Computed values

At the r2SCAN meta-GGA level, CrRh$_6$Zn$_5$ intermetallic in Cmmm shows an average partial charge on chromium by Bader partitioning of 1.03 e, an average partial charge on rhodium by Bader partitioning of -0.54 e and an average partial charge on zinc by Bader partitioning of 0.44 e. At the r2SCAN meta-GGA level, SrBiO$_2$Cl in Cmcm shows a shear elastic modulus of 18.2 GPa, a Young's modulus E of 48.2 GPa, a Poisson's ratio of 0.32, a density of 6.03 g/cm3, an inverse volume compressibility of 41.7 GPa and a universal anisotropy index A^U of 4.9. At the r2SCAN meta-GGA level, Ra2YNbO6 in Fm-3m shows an electron effective mass for density of states calculations of 3.2 m_e, an effective density of states in the conduction band at 300 K of 1.4e+20 per cm³, an energy separation to the next conduction band of 0.00 eV, an effective hole mass of 2.4 m_e, a hole DOS mass m$_{dh}$ of 10 m_e and an effective density of states in the valence band at 300 K of 8e+20 per cm³. At the r2SCAN meta-GGA level, the magnesium ruthenium arsenide Mg$_2$Ru$_2$As in P4/mbm shows a calculated VBM–CBM gap of 0.00 eV. At the r2SCAN meta-GGA level, ScHfGa$_3$ intermetallic in Cmcm shows a N(E$_F$) including spin-orbit coupling of 0.40 per eV per atom. At the r2SCAN meta-GGA level, PdPt6Zn5 in Immm shows a calculated band gap including spin-orbit coupling of 0.00 eV. According to r2SCAN meta-GGA, Ba$_2$CuZn$_6$Al intermetallic in R$\bar{3}$m has a colour parameter L* of 83, an a* coordinate in CIELAB color space of -2, a yellowness (b*) of 2 and a C* (CIELAB color) of 3. At the r2SCAN+rVV10 level, K2YbCdAs2 in P-4m2 shows a main component V$_{zz}$ of the EFG tensor at K of -0.38 ×10²¹ V/m², an asymmetry parameter of the electric field gradient at K of 0.68, an abs(C$_Q$) for K of 0.554 MHz, a highest NQR transition frequency for K of 0.298 MHz, a main component V$_{zz}$ of the EFG tensor at Cd of 4.35 ×10²¹ V/m² and an asymmetry parameter of the electric field gradient at Cd of 0.00. According to HSE06 hybrid DFT, the rubidium nickel indium fluoride Rb$_2$Ni$_3$InF$_{12}$ in R$\bar{3}$m has a calculated spin-resolved band gap (one channel) of 5.68 eV. According to r2SCAN+rVV10, Y$_4$GeAsTe$_2$ in P2/m has an average partial charge on yttrium by Bader partitioning of 1.74 e, an average partial charge on germanium by Bader partitioning of -2.15 e, an average partial charge on arsenic by Bader partitioning of -1.95 e and an average partial charge on tellurium by Bader partitioning of -1.43 e. When LiClO4(H2O) (phase not stated) is measured, the formation enthalpy is -697.1 kJ/mol (298 K). According to r2SCAN meta-GGA, LiClO$_4$·H$_2$O in C2/c has a formation energy per atom of -0.80 eV per atom. According to r2SCAN meta-GGA, Pt$_4$CuZnAl$_2$ intermetallic in R$\bar{3}$m has a plasma frequency of 7.21 eV, an rms Fermi velocity ⟨v_F²⟩^(1/2) of 8.26 ×10⁵ m/s, a ρ·λ of 8.10 ×10⁻¹⁶ Ω m², a smallest principal plasma frequency of 6.81 eV, an ω$_p$,max of 7.41 eV and a product of bulk resistivity and mean free path (ρ$_{0λ}$) along the optimal axis of 7.79 ×10⁻¹⁶ Ω m².